Computed values

compound  case  theory  remark  result
bcc W(110) / one sheet of graphene / fcc Cu(111) junction  bottom-up order, 7:9:9 commensurate surface cells, strain magnitude ≤ 2.6%, twist of 6° then 0° between successive close-packed rows, sheet zigzag rows taken as its close-packed rows  LAK + Landauer transport  the same calculation in r2SCAN missed its lab check on sharp joins of pure metals; an idealized interface  specific resistance 8.18 fΩ m²; mean electron reflection probability (incident from the lower W) 85.3 %; mean electron reflection probability (incident from the upper Cu) 90.5 %; Landauer conductance per area 0.1075 ×10¹⁵ S/m²
bcc Mo(110) / 3 atomic planes of O-terminated monoclinic MoO2(010) / bcc Mo(110) junction  bottom-to-top order, 12:3:12 commensurate interface supercell (surface cells per layer), max. strain 2.8%, layer-to-layer twist of close-packed rows 12°, then 12°  LAK + Landauer transport  the same calculation in r2SCAN missed its lab check on sharp joins of pure metals; an idealized interface; a layer is distorted or partly rebuilt; a lower structure may exist  specific resistance 1.26 fΩ m²; mean electron reflection probability 58.9 %; Landauer conductance per area 0.4663 ×10¹⁵ S/m²
Co substituting for Si at the asymmetric 61.9° grain boundary (1 -5 5)/(-7 -1 1) (Σ17) in fluorite CoSi2  energetically preferred among the arrangements tried, N_antisite/A = 7.93 nm⁻²  r2SCAN + Landauer transport  this method missed its lab check on pure metals' clean boundaries; a lower structure may exist; without spin, though a magnetic state lies lower; may not be converged  specific resistance 3.40 fΩ m²; mean electron reflection probability (incident from the (1 -5 5) grain) 73.2 %; mean electron reflection probability (incident from the (-7 -1 1) grain) 72.9 %; Landauer conductance per area 0.2146 ×10¹⁵ S/m²
Au-rich antiphase boundary on (1 1 1) with displacement vector 1/2[1 0 0] in fluorite AuAl2  -  r2SCAN + Landauer transport  this method missed its lab check on pure metals' clean boundaries  specific resistance 0.954 fΩ m²; mean electron reflection probability 41.9 %; Landauer conductance per area 0.4389 ×10¹⁵ S/m²